Ba2SrCr2O8 [R3m], neutral Cr vacancy (site 1 of 2), 26-atom cell by r²SCAN+rVV10 => electronic DOS in a window of about ±0.4 eV centered on the Fermi energy 0.406 states/eV per atom, spin polarisation in the vicinity of the Fermi level 46.26 %, total magnetization of the cell 5.614 Bohr magnetons, maximum spin magnetic moment on a single atom 0.960 Bohr magnetons
Sc8Ge3BiTe4 [R-3m, No. 166], neutral point defect V_Sc (next to 1 Bi, 2 Ge and 3 Te), cell size N_atoms = 32 by HSE06 => electronic DOS in a window of about ±0.4 eV centered on the Fermi energy 0.191 states/eV per atom
YPt6B2 [P-31m, No. 162], point defect C_B, on 1 of 6 sublattice sites by PBEsol => electronic DOS in a window of about ±0.4 eV centered on the Fermi energy 0.308 states/eV per atom
Ca3Pt6PdB2 [C2/m, No. 12] by optB88-vdW => electronic DOS in a window of about ±0.4 eV centered on the Fermi energy 0.268 states/eV per atom
HfZrGe2As2 [P4mm] by r²SCAN+rVV10+SOC => electronic DOS in a window of about ±0.4 eV centered on the Fermi energy 0.304 states/eV per atom
CaCr2B6 [Immm] by PBEsol => electronic DOS in a window of about ±0.4 eV centered on the Fermi energy 0.426 states/eV per atom
Cu2C3S3 [P-1, No. 2], point defect Bi_Cu (site 1 of 3), dopant: Bi, 12.5% by rev-vdW-DF2 => electronic DOS in a window of about ±0.4 eV centered on the Fermi energy 0.168 states/eV per atom
ZrB2 [P-3m1, No. 164], point defect Na_Zr, on 1 of 18 sublattice sites by r²SCAN => electronic DOS in a window of about ±0.4 eV centered on the Fermi energy 0.108 states/eV per atom
IrCuIn4 [Fmmm, No. 69], neutral point defect In_Ir, cell size N_atoms = 24 by HSE06 => electronic DOS in a window of about ±0.4 eV centered on the Fermi energy 0.379 states/eV per atom
Co5Pt2Pd [I4/mmm, No. 139], point defect Ga_Co (next to 8 Co and 4 Pt), on 1 of 20 sublattice sites by r²SCAN+rVV10 => electronic DOS in a window of about ±0.4 eV centered on the Fermi energy 0.841 states/eV per atom, spin polarisation in the vicinity of the Fermi level -68.44 %, total magnetization of the cell 42.13 Bohr magnetons, maximum spin magnetic moment on a single atom 2.143 Bohr magnetons
Bi10Te3 [R-3m, No. 166], neutral point defect Bi_Te (6-fold site), cell size N_atoms = 52 by r²SCAN => electronic DOS in a window of about ±0.4 eV centered on the Fermi energy 0.163 states/eV per atom
TiPt6Ga [P4/mmm, No. 123], point defect Au_Pt (next to 2 Ga, 8 Pt and 2 Ti), on 1 of 24 sublattice sites by HISS => electronic DOS in a window of about ±0.4 eV centered on the Fermi energy 0.338 states/eV per atom